{"compound": "diamond cubic Si", "space_group": "Fd-3m", "system": "Sb on Si's site next to Zn on Si's site, charge 0, spin 1/2, about Cs symmetry, nucleus: Si with 4 Si at 2.35 to 2.36 Å, 3.79 Å from the atom with the most spin, mean of 2 alike, the higher in isotropic coupling's size of 2 such", "method": "DD-PBE0 on HSE06 geometries", "remark": "probably depends on the cell's size", "local spin population from Voronoi analysis [electrons]": 0.017}
{"compound": "indium gallium zinc oxide InGaZnO4", "space_group": "P2/m", "system": "Re-for-Ga substitution (Re_Ga), cation-ordered cell, M = 2 μB at charge +2, M = 3 μB at charge +1", "method": "HSE06 + one-dimensional multiphonon theory", "remark": "from an extrapolated curve; such values missed their lab check badly, and real capture can be far faster", "direct multiphonon hole capture cross-section at 300 K, charge state +1 [cm²]": 7.6e-24, "direct multiphonon hole capture cross-section at 450 K, charge state +1 [cm²]": 2.3e-22, "C_p (300 K, direct multiphonon capture, defect charge q = +1 before capture) [cm³/s]": 6.2e-17, "E_a(σ_p) near 300 K, q = +1 before capture [eV]": 0.22}
{"compound": "Pt(CH3)3(ads) → Pt(CH3)2(ads) + CH3(ads) on PtSi(011) with Si termination, axes b < a < c", "method": "rev-vdW-DF2", "remark": "this method missed its lab check; no saddle was found on the path", "ΔE_max of the proposed path vs. adsorbed reactant [eV]": 0.00}
{"compound": "GeBr4 as a crystalline solid", "system": "molecular crystal, space group P21/c, Z = 4 in the primitive cell", "method": "r2SCAN-D4//rev-vdW-DF2", "remark": "the same calculation in rev-vdW-DF2 missed its lab check on differences between like compounds", "sublimation energy at 0 K without ZPE [kJ mol⁻¹]": 53.7, "solid-to-gas enthalpy change at 298 K [kJ mol⁻¹]": 48.8, "D4 dispersion correction to the static sublimation energy [kJ mol⁻¹]": 35.3}
{"compound": "an adlayer of CO on Si-terminated hexagonal MoSi2(10-11)", "system": "1.07 nm² cell", "method": "rev-vdW-DF2", "remark": "not checked against measurements", "average adsorption energy per adsorbate at a coverage of 0.9 nm⁻² (negative if bound) [eV]": -1.39, "average adsorption energy per adsorbate at a coverage of 3.7 nm⁻² (negative if bound) [eV]": -1.15, "average adsorption energy per adsorbate at a coverage of 5.6 nm⁻² (negative if bound) [eV]": -1.02, "average adsorption energy per adsorbate at a coverage of 7.5 nm⁻² (negative if bound) [eV]": -0.91, "average adsorption energy per adsorbate at a coverage of 9.4 nm⁻² (negative if bound) [eV]": -0.80}
{"compound": "subsurface B interstitial at the Mo(321) stepped surface", "system": "1.8 B nm⁻², minimum-energy subsurface site no deeper than 2.15 Å", "method": "RPBE on rescaled rev-vdW-DF2 geometries", "remark": "the same calculation in rev-vdW-DF2 missed its lab check on pure metals", "E_abs(B) vs. BH3(g) − 3/2 H2(g) (exothermic if < 0) [eV]": -0.05, "energy with respect to surface-adsorbed B [eV]": 0.95}
{"compound": "interstitial oxygen in amorphous indium gallium zinc oxide (In:Ga:Zn = 3:2:1)", "method": "HSE06 (relaxed in HSE06)", "remark": "a learned potential made the glass; not checked against measurements, and a related check on crystals missed", "standard deviation over sites of the effective correlation energy U [eV]": 0.48}
{"compound": "(10-10) face of β-Si3N4 bearing 4.5 NH2 and 4.5 NH per 100 Å²", "system": "reaction NH2* + aniline → NHPh* + NH3 (surface group's replacement), simulation cell of area 1.32 nm²", "method": "RPBE//r2SCAN+rVV10", "remark": "not checked against measurements", "reactant adsorption energy (negative if bound) [eV]": 0.12, "overall reaction energy ΔE (isolated reactants → isolated products) [eV]": 0.52, "E_rxn at the preferred site among those considered (non-interacting reactants to non-interacting products) [eV]": 0.18, "energy of the adsorbed products relative to the separated reactants, prior to desorption [eV]": 0.44, "desorption energy of the gaseous byproduct [eV]": 0.09}